transition-state theory on rev-vdW-DF2//r2SCAN+rVV10 (no better than guessing on published processes) gives the initial uptake of bis(ethylcyclopentadienyl)ruthenium after the inhibitor aniline (100 Pa; a full layer wherever it stays) on bare Ru(0001) vs. methylated amorphous SiO2 standing in for SiOCH, σ(Si-CH3) = 2.8 nm⁻², σ(OH) = 1.4 nm⁻² (at 10 Pa precursor) (remark: this method missed its lab check on sticking probabilities; first steps on ideal surfaces, not a film's selectivity; one patch of a glass that a learned potential made; the limits are for a further step that takes 1 s or no time; the slab may have a lower form; this approach missed its lab check on selectivity; uptake on Ru(0001) may be too high; uptake on SiOCH is rough) a lower limit of log10 of the uptake rate on Ru(0001) over that on SiOCH (150 °C) of 19.1 and a upper limit of log10 of the uptake rate on Ru(0001) over that on SiOCH (150 °C) of 22.0.